Within r²SCAN, an O atom (bonded to 1 In and 2 Ga; 3.53 Å from the defect) at interstitial H (charge +1; as a hydroxyl; nearest metals In at 2.6 Å, In at 2.6 Å, In at 2.7 Å, In at 2.7 Å and In at 2.8 Å) in amorphous indium gallium zinc oxide with an atomic ratio of In:Ga:Zn = 5:1:3 (remark: not checked against measurements; a learned potential made the glass; without the cell's charged background, about 0.2 eV higher per unit of positive charge; with the core hole its sign may differ) is found to have an initial-state contribution to the O 1s binding energy shift from the average over O atoms in the defect-free film of -0.33 eV and a ΔEB(O 1s, initial state) with respect to the same site in the defect-free cell of -0.07 eV.

Within PBEsol on r²SCAN geometries, Fe migration by the vacancy mechanism in Ti5Si3 (space group P63/mcm) (on Ti's site, paired with a vacancy of Ti) (remark: not checked against measurements) is found to have a binding energy of the solute–vacancy pair (positive values mean binding) of 0.00 eV.